{"formula": "a free-standing (101) film of 8 cation layers cut from polar orthorhombic (Pca21) Hf0.5Zr0.5O2", "case": "polar axis c, Hf and Zr in alternate planes, with 3 H2O taken up on each face and 1 × (H⁺ taken off on the positive face and H⁺ added on the negative face) per 37 Å² cell", "xc": "r²SCAN+rVV10", "remark": "not checked against measurements", "mean Bader charge of H2O bound to no cations (at the polarization's negative face) [e]": -0.02, "avg. H2O–cation bond length (H2O bound to 1 cation, negative polar face) [Å]": 2.31, "mean Bader charge on H2O bonded to 1 cation at the negative polar face [e]": 0.04}
{"formula": "free-standing ZrO2 slab (parent phase: polar orthorhombic Pca21, orientation: (011), cation layers: 8)", "case": "polar axis c, with 3 H2O taken up on each face and 1 × (H⁺ taken off on the positive face and H⁺ added on the negative face) per 38 Å² cell", "xc": "r²SCAN+rVV10", "remark": "not checked against measurements", "mean Bader charge of H2O bound to no cations (at the polarization's negative face) [e]": 0.00, "avg. H2O–cation bond length (H2O bound to 1 cation, negative polar face) [Å]": 2.28, "mean Bader charge on H2O bonded to 1 cation at the negative polar face [e]": 0.01}
{"formula": "free-standing HfO2 slab (parent phase: polar orthorhombic Pca21, orientation: (101), cation layers: 8)", "case": "polar axis c, with 4 H2O taken up on each face and 1 × (H⁺ taken off on the positive face and H⁺ added on the negative face) per 36 Å² cell", "xc": "r²SCAN+rVV10", "remark": "not checked against measurements", "mean Bader charge of H2O bound to no cations (at the polarization's negative face) [e]": 0.00, "avg. H2O–cation bond length (H2O bound to 1 cation, negative polar face) [Å]": 2.32, "mean Bader charge on H2O bonded to 1 cation at the negative polar face [e]": 0.00}